Computed values

N interstitial near the SiO$_{2}$/Si$_{3}$N$_{4}$ interface, 1.1 Å into the amorphous SiO2 from interface 2, bonded to 1 N + 1 Si at charge +1, bonded to 3 Si at charge -3 / TASK (remark: one site in one model; includes a wider rearrangement of the stack; the defect moves or rebonds away from this site; not converged with the cell's size; an unsure charge correction; the same calculation in HSE06 missed its lab check) / transition level above valence band of amorphous Si3N4 (-1/-3) 2.07 eV